Computed values

[r²SCAN+rVV10] trigonal BiSnTe in P3m1: volume = 33.4 Å³/atom
[r2SCAN meta-GGA] TcFeAl4 in F222: net moment = 0.16 μB/atom
[r2SCAN meta-GGA] KBi2CuS4 in P2/m: net moment = 0.00 μB/atom
[r²SCAN+rVV10] ZrNF in Fmmm: density = 5.08 g/cm³, cohesive energy = 6.74 eV/atom
[r²SCAN+rVV10] tetragonal NbSiSb in P4/nmm, (001) facet: work function = 4.94 eV
[DFT (PBE)] ThNi2 in I4/mmm: density = 10.78 g/cm³, energy above competing phases = 4 meV/atom, cohesive energy = 5.72 eV/atom, states at Fermi level = 0.42 per eV per atom
[r2SCAN meta-GGA] trigonal ScHf10N12 in P3m1, (0001) facet: surface energy = 0.27 J/m2
[r2SCAN meta-GGA] rhombohedral RbYO2 in R-3m: density = 5.02 g/cm³, energy above competing phases = -115 meV/atom, cohesive energy = 5.59 eV/atom
[DFT (PBE)] orthorhombic CsPt in Cmcm: energy of formation = -0.07 eV/atom
[DFT (PBEsol)] trigonal PdPtSb2 in P-3m1: net moment = 0.00 μB/atom
[r²SCAN+rVV10] orthorhombic ThP2 in Pnma, (210) facet: surface energy = 1.19 J/m2
[r2SCAN meta-GGA] chalcopyrite zinc silicon diarsenide: net moment = 0.00 μB/atom